r2SCAN gives HfCoZn (#11) a cell parameter a of 3.982 angstrom, a unit cell dimension b of 5.028 angstrom, a lattice constant c of 4.847 angstrom, a volumetric mass density of 11.36 g cm⁻³, a nearest-neighbor distance averaged over all atoms of 2.547 angstrom and an average distance between Hf and its 15 nearest neighbours of 2.948 angstrom.
r2SCAN+rVV10 gives V_Cu⁰ in CsSc₃Cu₂Te₆ (#12) (36-atom host supercell) a calculated maximum bandgap in the neighbourhood of the Fermi energy of 0.396 eV and a calculated E_LUMO − E_HOMO of 0.000 eV.
HSE06 gives Fᵢ⁰ in CsNaPbF₆ (#149) (27-atom simulation cell, with respect to the elemental phases) a defect formation enthalpy ΔHf of 0.70 eV.
r2SCAN predicts that a (001) film of V4Pd5 (about 7 Å thick, with Ni for the outermost Pd) has a spin polarization around the Fermi energy of 2.90 % and a largest local spin magnetic moment μ_spin of 2.111 μ_B.
SCAN+rVV10 predicts that S_Se (site 1 of 2) in Cd₃ZnSe₂Te₂ (#160) (site fraction 1/8) has a calculated maximum bandgap in the neighbourhood of the Fermi energy of 0.475 eV and a calculated E_LUMO − E_HOMO of 0.475 eV.
OFR2 gives Pt_Au in Pd₅Au₂Cu (#139) (dopant: Pt, 25%) (remark: doubtful: the k-mesh, or the interpolation on it, may be too coarse) a density of states within about 0.4 eV of the Fermi energy of 1.105 states/eV per atom.
HSE06 gives a neutral Te vacancy (next to 4 Ni) in AuNi5Te8 (I-4m2) (28-atom cell, from the pure elements) (remark: doubtful: it includes the strain energy of another functional's geometry) a defect formation enthalpy ΔHf of 1.44 eV.
SevenNet-l3i5+D3(BJ) (machine-learned potential) predicts that SiGe3S4Se4 (P1) has a volume of 24.6 A^3/atom.
r2SCAN predicts that Zr_Sc (8-fold site) in Sc₅Te₃ (#193) (dopant: Zr, 5%) has a density of states within about 0.4 eV of the Fermi energy of 0.795 states/eV per atom.
r2SCAN+SOC predicts that the (0001) face of ZrTi₂Ni₉ (#166) (t_film = 6.2 Å) has a γ_surf of 2.51 J/m2.
LC-ωPBE gives Sn_Se in B1 MgSe (site fraction 1/27) a net μ_spin per cell of 2 μ_B and a largest local spin magnetic moment μ_spin of 0.682 μ_B.
optB88-vdW gives Pt substituting for Ag (site 1 of 3) in Ag5In3 (Cmmm) (1 in 20) (remark: doubtful: it includes the strain energy of another functional's geometry) an energy of substitution of -0.42 eV.
MEAM (force field) predicts that Pt₅Al (#123) has a K0 of 268 GPa.
PET-OMAD-S (machine-learned potential) gives Y₃GeTe₂ (#164) an arithmetic mean of the Voigt and Reuss shear moduli of 34.74 GPa, a Hill Young's modulus EH of 88.27 GPa, a second-order elastic constant C11 of 109.1 GPa, a second-order elastic constant C12 of 31.56 GPa, a second-order elastic constant C13 of 51.48 GPa and a second-order elastic constant C33 of 89.60 GPa.
HSE06 predicts that a neutral S-on-Pb antisite (site 1 of 2) in Pb3SnS4 (Amm2) (24-atom cell, from the pure elements) (remark: doubtful: it includes the strain energy of another functional's geometry) has a defect formation enthalpy ΔHf of 2.89 eV.
r2SCAN predicts that a neutral C interstitial in BaCo2B2 (I4/mmm) (25-atom cell) has a density of states within about 0.4 eV of the Fermi energy of 0.433 states/eV per atom.